Computed values

## MoAg3 in #47
EAM (force field) results
remark: doubtful: it relaxed to a cell whose proportions differ from the given one's by over 8%
bulk modulus B_0: 110 GPa

## MgTiIrGa in #216
LC-ωPBE results
calculated lowest direct band-gap energy E_dir: 6.134 eV

## RbCdYBr5Cl in P1, +1% uniaxial strain along [001]
PBEsol results
softest optical mode frequency at q = 0 (negative if unstable): 29.95 cm⁻¹
average ε_∞: 3.100
n_∞ (orientational average): 1.761

## SrS2 in I4/mcm, at 4.5 GPa
PBEsol results
softest optical mode frequency at q = 0 (negative if unstable): 33.43 cm⁻¹
average κ_L at 300 K: 6.255 W/(m·K)
in-plane (⊥ c) lattice thermal conductivity at 300 K: 6.151 W/(m·K)
c-axis lattice thermal conductivity at 300 K: 6.463 W/(m·K)
κ_l,avg (300 K, no isotope scattering): 6.295 W/(m·K)

## In2STe2 in #109
MACE-MPA-0+D3(BJ) (machine-learned potential) results
ΔE_f: -0.27 eV per atom

## ScCuRhSi2 in #119
PBEsol results
D(E) averaged from about 0.2 eV below to about 0.2 eV above E_F: 0.637 states/eV per atom
Hill-averaged shear modulus G_H: 56.92 GPa
modulus of elasticity (Hill average): 151.9 GPa
stiffness matrix element C11: 198.2 GPa
stiffness matrix element C12: 102.3 GPa
stiffness matrix element C13: 138.2 GPa

## Ti2SnN in #160
PBEsol results
electron-phonon resistivity at 300 K: 21.2 μΩ-cm

## Rb2Li2TeSe in #74
r2SCAN results
distance from Te to its farthest first-shell neighbor: 2.894 Å

## AuPd2Al4 in #65
PBEsol results
bulk modulus B_0: 141 GPa

## Pd2AuSn in #225
PBEsol results
D(E) averaged from about 0.2 eV below to about 0.2 eV above E_F: 0.394 states/eV per atom
mean Fermi speed: 9.302 10⁵ m/s
stiffness matrix element C11: 165.5 GPa
stiffness matrix element C12: 166.2 GPa
stiffness matrix element C44: 62.72 GPa

## K2PbHfTe4 in #10, pressurized to 1 GPa
PBEsol results
remark: without LO-TO splitting
highest optical phonon frequency at Γ: 160 cm⁻¹

## MgHg5Se2Te4 in Cm, at 2 GPa
HISS results
calculated lowest direct band-gap energy E_dir: 0.656 eV